DFT results

Task: estimate the DFT-HSE06 result for a CdSn₃Se₄(101̄0) slab (R3̄m, rhombohedral) (thickness t = 3.6 Å).
Answer: ionization potential 4.8 eV

Task: estimate the r2SCAN+D3(BJ) result for an isolated sheet of WSSe (Pm, monoclinic) (layer count 4) (remark: doubtful).
Answer: ionization potential 5.2 eV

Task: estimate the r2SCAN+D3(BJ) result for a sheet of YSiTe3 (P-31m) (3 layers).
Answer: ionization potential 5.9 eV

Task: estimate the SCAN result for an isolated sheet of AgGaP₂Se₆ (P3̄1c, trigonal) (layer count 2).
Answer: ionization potential 5.6 eV

Task: estimate the DFT (LDA) result for a sheet of AgGaP2S6 (C2) (1 layer).
Answer: ionization potential 5.9 eV

Q: What does r2SCAN+SOC give for a ThIrBi(1 1 0) slab (F4̄3m, cubic) (thickness t = 9.6 Å)?
A: The ionization potential is 3.5 eV.

Q: What does DFT-r2SCAN give for the (11-20) surface of CaMg5As4 (P-3m1) (4.3 Å film)?
A: The ionization potential is 4.7 eV.

Task: estimate the DFT-HSE06 result for a (010) slab of CaO₃ (thickness ≈ 9 Å, Se substituted for the outermost O).
Answer: ionization potential 6.6 eV

Q: What does PBEsol+D3 give for an alpha-gallium sesquioxide(0001) slab (R3̄c, rhombohedral) (thickness t = 6.7 Å)?
A: The ionization potential is 7.0 eV.

Task: estimate the DFT-r2SCAN result for an ordered CdS₀.₄Se₀.₆(1 0 0) slab (I4̄m2, tetragonal) (thickness t = 6.3 Å).
Answer: ionization potential 5.9 eV

Task: estimate the DFT-HSE06 result for a BaSrCdPBi(1 0 0) slab (Cmc2₁, orthorhombic) (thickness t = 9.2 Å).
Answer: ionization potential 3.6 eV

Q: What does r2SCAN+SOC give for an InBP₂(112̄0) slab (P3m1, trigonal) (thickness t = 9.0 Å)?
A: The ionization potential is 5.0 eV.

Task: estimate the PBEsol+SOC result for the (100) surface of BaYb2NiO5 (Immm) (3.7 Å film) (remark: 4f levels left out).
Answer: ionization potential 3.7 eV

Q: What does WC give for a BaHfSe₃(0 1 0) slab (Cmcm, orthorhombic) (thickness t = 10.7 Å)?
A: The ionization potential is 4.4 eV.

Q: What does DFT-r2SCAN give for a Cd₃SSe₂(0 1 0) slab (Cc, monoclinic) (thickness t = 6.4 Å)?
A: The ionization potential is 5.9 eV.

Q: What does DFT-PBEsol give for the (010) surface of alpha-OsP4 (P21/c) (4.7 Å film)?
A: The ionization potential is 5.3 eV.

Q: What does DFT-PBEsol give for a Ba₄SiCl₄(0 1 0) slab (C2/m, monoclinic) (thickness t = 9.3 Å)?
A: The ionization potential is 2.4 eV.

Q: What does DFT-PBEsol give for a SrAg₂Te₂(101̄1) slab (P3̄m1, trigonal) (thickness t = 3.5 Å)?
A: The ionization potential is 4.1 eV.

Task: estimate the DFT-r2SCAN result for a ThTlTe₂Br(0 1 0) slab (P2₁/m, monoclinic) (thickness t = 8.9 Å).
Answer: ionization potential 5.5 eV

Task: estimate the DFT-HSE06 result for a RbHgBr₃(0 0 1) slab (C2/m, monoclinic) (thickness t = 10.2 Å).
Answer: ionization potential 7.2 eV

Task: estimate the DFT-r2SCAN result for an Y₂SSeH₂(112̄0) slab (P3̄m1, trigonal) (thickness t = 9.4 Å).
Answer: ionization potential 5.1 eV

Q: What does HISS give for the (010) surface of Zn5SSe2Te2 (Cm) (8.2 Å film)?
A: The ionization potential is 6.4 eV.

Task: estimate the N12 result for an ordered In₀.₂₅Al₀.₇₅Sb(112̄0) slab (R3m, rhombohedral) (thickness t = 6.6 Å).
Answer: ionization potential 4.6 eV

Task: estimate the DFT-r2SCAN result for a LuCuO₂(112̄0) slab (R3̄m, rhombohedral) (thickness t = 6.8 Å).
Answer: ionization potential 4.2 eV

Task: estimate the TM result for an isolated sheet of InGeTe₃ (R3̄, rhombohedral) (layer count 2).
Answer: ionization potential 5.3 eV

Task: estimate the DFT-r2SCAN result for an ordered Sc₀.₅Al₀.₅N(1 1 0) slab (P4/nmm, tetragonal) (thickness t = 10.8 Å).
Answer: ionization potential 3.8 eV

Q: What does HISS give for a NaGeBiTe₃(112̄0) slab (P3m1, trigonal) (thickness t = 8.6 Å)?
A: The ionization potential is 5.0 eV.

Task: estimate the vdW-DF-cx result for a K₃Sb₂(1 1 0) slab (C2/c, monoclinic) (thickness t = 6.4 Å).
Answer: ionization potential 1.1 eV

Task: estimate the HISS result for a neutral I-site vacancy (site 2 of 4) in a sheet of ordered Zr₀.₅Ti₀.₅I₂ (36-atom supercell).
Answer: ionization potential 4.7 eV

Task: estimate the DFT-r2SCAN result for the (001) surface of LiVSi2O6 (C2/c) (9.9 Å film).
Answer: ionization potential 5.4 eV

Q: What does DFT-r2SCAN give for a Sr₂Ag₂ZrS₅(0 1 0) slab (C2/m, monoclinic) (thickness t = 5.8 Å)?
A: The ionization potential is 4.8 eV.

Task: estimate the DFT-PBEsol result for a CuPt-ordered In₀.₅Ga₀.₅Sb(112̄0) slab (thickness t = 4.5 Å).
Answer: ionization potential 4.8 eV